DFT results

* ScCuSeS (Cm): HSE06 hybrid DFT compression modulus 76 GPa
* Mg2Cd4S3Se3 (P3m1), neutral O interstitial, 36-atom cell, from the pure elements: SevenNet-0 (machine-learned potential) formation energy -0.38 eV
* TaWSe2Te2 (P3m1), neutral Ta vacancy (next to 6 Se), 36-atom cell, from the pure elements: r2SCAN+rVV10 (remark: doubtful: a reported test of magnetic order or of stability may not show what is said of it) formation energy 3.95 eV
* FeMnCaGe2 (I-4m2), H(i) (q = 0) defect, calculated in a cell of 25 atoms: DFT (PBEsol) near-Fermi-level density of states (DOS, window half-width ≈ 0.4 eV) 0.585 states/eV per atom, spin polarisation in the vicinity of the Fermi level -31.87 %, total spin moment per cell 16.69 Bohr magnetons, largest single-site spin moment (m_max) 2.201 Bohr magnetons
* Na2Te2O7 (Imma): HSE06 hybrid DFT calculated max. energy gap near EF 2.615 eV, calculated HOMO-LUMO energy gap ΔEHL 2.615 eV
* In5Bi (R32), neutral In-on-Bi antisite, 24-atom cell: DFT-LDA near-Fermi-level density of states (DOS, window half-width ≈ 0.4 eV) 0.484 states/eV per atom
* (101) Al4FeMn surface (P4/mmm), thickness t = 5.6 Å: HSE06 hybrid DFT (remark: doubtful) work function Φ 4.26 eV
* Cs4Cl3Br (Pm-3m), Se(Br) defect, site fraction 1/4: r2SCAN meta-GGA length of lattice vector a 7.097 Å, doped-site bond distance d_avg, averaged over the 6 nearest neighbours 3.566 Å, per-atom volume change ΔV/V0 0.193 %
* CuAg3Pd12 (P4/mmm): BEEF-vdW near-Fermi-level density of states (DOS, window half-width ≈ 0.4 eV) 0.965 states/eV per atom
* B2 RuTi (Pm-3m): HSE03 near-Fermi-level density of states (DOS, window half-width ≈ 0.4 eV) 0.185 states/eV per atom
* (11-20) ZnRhSr2 surface (R3m), thickness t = 6.5 Å: BLYP (remark: doubtful: it includes the strain energy of another functional's geometry) specific surface energy 0.67 J/m^2
* CuInLaTlCl6 (R3): DFT (PBEsol) strong-absorption onset (α = 10 μm⁻¹) 2.272 eV, reflectance at 589 nm 21.92 %, RI at 589 nm 2.743, k at 589 nm 0.209, RI at 193 nm 1.835, k at 193 nm 1.298
* (001) Ni2SeTe2 surface (P-1), thickness t = 5.0 Å: r2SCAN meta-GGA work function Φ 4.94 eV
* Cs4RhO4 (C2/m), (010) surface, 6.6 Å film: r2SCAN+D3(BJ)-ATM net spin moment 0.33 Bohr magnetons per atom
* AlGaAsSb (Pmm2): r2SCAN meta-GGA near-Fermi-level density of states (DOS, window half-width ≈ 0.4 eV) 0.386 states/eV per atom
* TaNb2C3 (P4/nmm), (100) surface, 7.9 Å film: DFT (PBEsol) work function Φ 3.91 eV